Simulation summary

1. the product complex of the gas-phase reaction Ru(C2H5)Cp(CO)2 + SiH(OSiH3)3 → RuH(C2H5)(CO)2 + Si(OSiH3)3(cyclo[CHCHCHCHCH]), singlet; second reactant: a molecular model of a hydride; surface modeled: silica: ωB97X-D3(BJ) r_Ru–C (bond cleaved in the reaction) 2.40 Å, Mayer bond order of the Ru–C bond broken in the reaction 0.81, r_Si–H (bond cleaved in the reaction) 4.15 Å, Mayer bond order of the Si–H bond broken in the reaction 0.00, distance between the Ru and H atoms that become bonded in the reaction 1.59 Å, Mayer bond order of the new Ru–H bond made by the reaction 0.85